CuPt-ordered In2AsSb by GGA-PBEsol (remark: doubtful) -> average DOS within approximately ±0.2 eV of the Fermi level 0.034 states/eV per atom